According to r²SCAN, Ta4Sn (C2/m) has a reflectivity for light of wavelength 450 nm of 51 %, a reflectivity for light of wavelength 550 nm of 54 %, a reflectivity for light of wavelength 633 nm of 56 % and a reflectivity for light of wavelength 650 nm of 55 %.
At the r²SCAN level, Cu3La2Pd2 (C2/m) shows a reflectivity for light of wavelength 450 nm of 46 %, a reflectivity for light of wavelength 550 nm of 52 %, a reflectivity for light of wavelength 633 nm of 57 % and a reflectivity for light of wavelength 650 nm of 59 %.
According to r²SCAN, Ni3Pd (I4/mmm) has a reflectivity for light of wavelength 450 nm of 70 %, a reflectivity for light of wavelength 550 nm of 74 %, a reflectivity for light of wavelength 633 nm of 71 % and a reflectivity for light of wavelength 650 nm of 72 %.
At the r²SCAN level, AlLuSi (Cmcm) shows a reflectivity for light of wavelength 450 nm of 54 %, a reflectivity for light of wavelength 550 nm of 52 %, a reflectivity for light of wavelength 633 nm of 56 % and a reflectivity for light of wavelength 650 nm of 56 %.
According to r²SCAN, AuCu6Pt5 (Cmmm) has a reflectivity for light of wavelength 450 nm of 57 %, a reflectivity for light of wavelength 550 nm of 57 %, a reflectivity for light of wavelength 633 nm of 65 % and a reflectivity for light of wavelength 650 nm of 65 %.
At the r²SCAN level, PdCuAg2 (Pmma) shows a reflectivity for light of wavelength 450 nm of 56 %, a reflectivity for light of wavelength 550 nm of 62 %, a reflectivity for light of wavelength 633 nm of 64 % and a reflectivity for light of wavelength 650 nm of 65 %.
At the r²SCAN level, CrMnCoGe (F-43m) shows a reflectivity for light of wavelength 450 nm of 46 %, a reflectivity for light of wavelength 550 nm of 53 %, a reflectivity for light of wavelength 633 nm of 46 % and a reflectivity for light of wavelength 650 nm of 46 %.
According to r²SCAN, BaCaGe2Ni3 (Pmma) has a reflectivity for light of wavelength 450 nm of 46 %, a reflectivity for light of wavelength 550 nm of 50 %, a reflectivity for light of wavelength 633 nm of 50 % and a reflectivity for light of wavelength 650 nm of 52 %.
According to r²SCAN, MgPd5 (C2/m) has a reflectivity for light of wavelength 450 nm of 58 %, a reflectivity for light of wavelength 550 nm of 61 %, a reflectivity for light of wavelength 633 nm of 65 % and a reflectivity for light of wavelength 650 nm of 65 %.
According to r²SCAN, Ta8W (I4/mmm) has a reflectivity for light of wavelength 450 nm of 44 %, a reflectivity for light of wavelength 550 nm of 41 %, a reflectivity for light of wavelength 633 nm of 47 % and a reflectivity for light of wavelength 650 nm of 50 %.
According to r2SCAN+rVV10, Bi12Ru4Sr (Im-3) has a reflectivity for light of wavelength 450 nm of 56 %, a reflectivity for light of wavelength 550 nm of 60 %, a reflectivity for light of wavelength 633 nm of 59 % and a reflectivity for light of wavelength 650 nm of 59 %.
According to r²SCAN, ScHfTa2C4 (P2/m) has a reflectivity for light of wavelength 450 nm of 41 %, a reflectivity for light of wavelength 550 nm of 40 %, a reflectivity for light of wavelength 633 nm of 36 % and a reflectivity for light of wavelength 650 nm of 35 %.